Simulation summary

Calculations on the O atom (of those within 4 Å) whose 1s level changes most at an O vacancy (charge 0) in amorphous 3:1:1 indium-gallium-zinc oxide with LAK with a full core hole on r²SCAN geometries (remark: such values missed their lab check; a learned potential made the glass; some sites may ionize in a larger cell; some sites include a lasting rearrangement of the glass) yield a shift of the centroid of the O K-edge absorption (relative to the same atom without the defect, mean over 16 sites) of -0.08 eV, a shift of the centroid of the O K-edge absorption (relative to the same atom without the defect, lowest of 16 sites) of -0.67 eV, a shift of the centroid of the O K-edge absorption (relative to the same atom without the defect, highest of 16 sites) of 0.30 eV, a scatter (1σ) of the shift of the centroid of the O K-edge absorption (over 16 sites) of 0.25 eV, a shift of the centroid of the O K-edge absorption (relative to the same atom without the defect, mean over the 3 sites where it's bonded to 3 In) of -0.15 eV and a shift of the centroid of the O K-edge absorption (relative to the same atom without the defect, mean over the 3 sites where it's bonded to 3 In and 1 Ga) of -0.32 eV.

With RPBE ΔSCF on r²SCAN+rVV10 geometries, we obtain for an O atom (in Cl3MoO; bonded to Mo, and to Al of the surface) of reacted MoOCl4 (split into Cl3MoO (on Al and Ru) and Cl (on Al and Ru)) on bare RuAl (110) substrate (adsorbed at an areal density of 1.00/nm²) (remark: not checked against measurements; other products may be lower) a core-level O 1s binding-energy shift (relative to O bonded to Mo in gaseous MoOCl4, after adding the adsorbate-free surface's work function) of -4.34 eV.

With r²SCAN, we obtain for rhodium at the zirconium position (Rh_Zr) in ferroelectric orthorhombic zirconium(IV) oxide a Bader charge of the Rh atom (defect charge -3) of 0.63 e.

Calculations on hydrogen in an interstitial position next to an aluminum-site vacancy (Hᵢ–V_Al) in 2H-aluminium nitride (charge -1, spin 1/2, about Cs symmetry, nucleus: N with 4 Al at 1.89 to 1.90 Å, 2.88 Å from the atom with the most spin) with r²SCAN on HSE06 geometries (remark: the sign means little, as η is near 1) yield a quadrupole coupling eQVzz/h of ¹⁴N of 0.10 MHz.

With RPBE//rev-vdW-DF2, we obtain for the surface reaction SiIN(C(CH₃)(NCH₃))(CH₃)(ads) → SiN(C(CH₃)(NCH₃))(CH₃)(ads) + I(ads) on NiSi₂(111) with Si termination (remark: not checked against measurements) a reaction energy (each species adsorbed separately) of -0.32 eV.

With DD-PBE0 on r²SCAN geometries, we obtain for low-density a-SiO₂ with one extra Cu atom (charge state -1, EF at midgap, averaged over the lowest-energy site of each cell) (remark: not checked against measurements; the glass is a bond-switching model) a solution energy (against a free Cu atom) of 2.57 eV.

Calculations on a surface O atom (bonded to 3 Ir, and to Zr of the adsorbate; 0.1 Å above the adsorbate-free surface's top heavy atom) beside intact adsorbed ZrCl4 on (2×2)-O_fcc/Ir(111) at θ_O = 0.25 (adsorbed at an areal density of 0.98/nm²) with r²SCAN ΔSCF on r²SCAN+rVV10 geometries (remark: its lab check passed, but had no case like this) yield a core-level O 1s binding energy (from the Fermi level, calibrated to one measured line) of 530.43 eV.

With ωB97M-V//ωB97X-D3(BJ), we obtain for the gas-phase dissociation SiHClBrI⁻ → SiHClBr + I⁻ (remark: not checked against measurements) a dissociation energy at 0 K of 1.23 eV.